Simulation summary

[r²SCAN on r²SCAN+rVV10 geometries] BPSG with an atomic ratio B:P:Si = 3:2:14 (modeled as Si28B6P4O75), reaction Si-O + H2 → Si-H + H-O of one molecule with one Si-O bond, attack on the Si of one SiO4 unit, at a 1.62 Å bond selected for a low-lying product, leaving O attached to 1 B and 1 Si at an angle of 121° (remark: the same calculation in r2SCAN+rVV10 missed its lab check on reaction energies; the glass is a bond-switching model; other bonds change too; includes a lasting rearrangement of the glass): energy of reaction from the separated gas molecule and glass, negative when energetically favored = 0.61 eV
[PBEsol on HSE06 geometries] polar-oriented GaN with SiO2 overlayers, interstitial H (charge +1; 2.4 Å into the amorphous SiO2 from the interface at the N face (000-1) of GaN; nearest its centre are H at 0.0 Å, O at 1.0 Å and O at 1.4 Å) in a stack (remark: atoms' shifts narrowly missed their lab check; one small model of the interface): defect-induced initial-state Si 2p core-level shift for one atom 2.6 Å from the defect center = 0.77 eV, defect-induced initial-state Si 2p core-level shift for one atom 2.7 Å from the defect center = 0.75 eV, defect-induced initial-state O 1s core-level shift for one atom 3.1 Å from the defect center = 0.65 eV, defect-induced O 1s BE shift without final-state effects (one atom 3.4 Å from the defect center, lower signed value of the 2 site types there) = 0.58 eV, defect-induced chemical shift of the oxygen 1s binding energy (initial state, one atom, higher-valued of 2 environments at 3.4 Å from the defect centre) = 0.73 eV, defect-induced initial-state N 1s core-level shift for one atom 3.4 Å from the defect center = 0.55 eV